Calculated properties

| Crystal | System | Functional | Remark | Result |
|---|---|---|---|---|
| (0001) face of ruthenium with 25% of its hcp hollows filled by oxygen in a 2×2 superstructure | C atom (in C8H20N2Si; bonded to 2 H, N and C; C-N 1.50 Å, C-C 1.52 Å; one of 2 alike) of reacted SiH2(NEt2)2 (split into C8H20N2Si (on O and Ru) and 2 × H (on Ru)), coverage 0.57 per nm² | RPBE ΔSCF on r2SCAN+rVV10 geometries | its lab check passed, but had no case like this; other products may be lower | C 1s core-level binding energy relative to E_F (calibrated against one experimental peak) 285.41 eV |
| clean (0001) surface of β-Si3N4 | C atom (bonded to H and 2 C; one of 4 alike) of intact adsorbed ZrCp(NMe2)3, coverage 0.67 per nm² | r2SCAN ΔSCF on r2SCAN+rVV10 geometries | its lab check passed, but had no case like this; the surface is metastable, as it has a lower form; partly dissociated, with a bond stretched by over 18% | E_B(C 1s) (adsorbate-free surface E_vac = 0, calibrated to one experimental line) 289.04 eV |
| adsorbate-free Pt(111) | C atom (in CO; bonded to O, and to 3 Pt of the surface) of the adsorbed product of the step W(CO)6 → W(CO)5* + CO*, coverage 0.94 per nm² | RPBE ΔSCF on r2SCAN+rVV10 geometries | its lab check passed, but had no case like this; the program warned about the relaxation's electronic state; the product may have lower forms | C 1s core-level binding energy relative to E_F (calibrated against one experimental peak) 285.66 eV |
| clean (110)-oriented InP surface | C atom (in CH3; bonded to 3 H, and to In of the surface) of the adsorbed product of the step AlMe3 → AlMe2* + Me*, coverage 0.68 per nm² | HSE06 ΔSCF on r2SCAN+rVV10 geometries | its lab check passed, but had no case like this; the product may have lower forms | E_B(C 1s) (adsorbate-free surface E_vac = 0, calibrated to one experimental line) 287.83 eV |
| fluorinated (001) surface of monoclinic HfO2 with a bridging F coverage of 7.6 nm⁻² | C atom (bonded to 3 H and Si; one of 2 alike) of intact adsorbed SiMe2(NMe2)2, coverage 0.95 per nm² | r2SCAN ΔSCF on r2SCAN+rVV10 geometries | its lab check passed, but had no case like this; one of several forms of this termination; the surface is metastable, as it has a lower form | E_B(C 1s) (adsorbate-free surface E_vac = 0, calibrated to one experimental line) 289.93 eV |
| clean wz-ZnO(10-10) surface | C atom (in CH3; bonded to 3 H, and to Zn of the surface; one of 2 alike) of the adsorbed product of the step AlMe2* → AlMe* + Me* (earlier: AlMe3 monomer dissociates at its bond to Me), coverage 0.75 per nm² | HSE06 ΔSCF on r2SCAN+rVV10 geometries | its lab check passed, but had no case like this; the product may have lower forms | E_B(C 1s) (adsorbate-free surface E_vac = 0, calibrated to one experimental line) 287.61 eV |
| bare 4H-SiC(11-20) | C atom (in CH3; bonded to 3 H, and to Si of the surface) of reacted SiMe3Cl (split into C2H6ClSi (on C and Si) and CH3 (on Si)), coverage 0.93 per nm² | r2SCAN ΔSCF on r2SCAN+rVV10 geometries | its lab check passed, but had no case like this; other products may be lower | E_B(C 1s) (adsorbate-free surface E_vac = 0, calibrated to one experimental line) 288.79 eV; C 1s chemical shift referenced to the substrate's own C 1s line 0.99 eV; C 1s initial-state shift vs. the substrate line -0.22 eV; final-state term of ΔE_B(C 1s) relative to the substrate peak 1.21 eV |
| adsorbate-free W(110) | C atom (bonded to 3 H and C; 2.8 Å above the adsorbate-free surface's top heavy atom) of intact adsorbed ZnEt2, coverage 0.88 per nm² | r2SCAN ΔSCF on r2SCAN+rVV10 geometries | its lab check passed, but had no case like this; at best metastable, as a reacted form is lower | C 1s core-level binding energy relative to E_F (calibrated against one experimental peak) 284.38 eV |